DFT results

Q: What does r2SCAN with HSE06 band edges give for a substitutional Bi impurity at the Si site (Bi_Si) in beta-silicon nitride (with the pure elements as reservoirs) (remark: not converged with the cell's size; not checked against measurements)?
A: The defect formation energy at mid-gap is 7.53 eV and the stable charge state q at midgap EF is -1 e.